Simulation summary

We ran hybrid DFT (HSE06) on GaAlBiSb in Cc (+3% shear strain between [001] and [010]) and found that its theoretical Eg^dir is 0.332 eV.
When monoclinic ordered BiSeBr0.75Cl0.25 in Cm is calculated with r2SCAN+D3(BJ), the volume per atom is 31.3 Å3/atom.
We ran DFT (r2SCAN) on rhombohedral ordered Cs0.8K0.2H in R-3m and found that its total (electronic + ionic) dielectric constant is 8.7.
When Cu2In2S3Te in C2 (+2.4% shear strain between [100] and [010]) is calculated with DFT (r2SCAN) (remark: without LO-TO splitting), the highest Γ-point phonon frequency is 304 cm^-1.
We ran rVV10 on trigonal GeSb4Te7 (+0.75% [11-20] uniaxial strain) and found that its volume per atom is 33.2 Å3/atom.
We ran SOGGA on trigonal Hf3TaAl2C2 in P3m1 and found that its near-Fermi-level density of states (DOS, window half-width ≈ 0.2 eV) is 0.327 states/eV per atom.
Experiment gives Y2O3 (Ia-3) a band gap of 5.6 eV (approximate). When B-type Y2O3 is calculated with PBE0, the theoretical Eg^dir is 6.577 eV.
We ran DFT (r2SCAN) on Ti4Zn in I4/mmm (-1.2% biaxial strain in the (100) plane) and found that its minimum optical phonon frequency ω_min at the Γ point (imaginary modes negative) is 124.0 cm^-1.